Calculated properties

CdHgGeSiP<sub>4</sub>(102) slab (I-4)
functional: r²SCAN+rVV10
specific surface energy: 0.9 J/m^2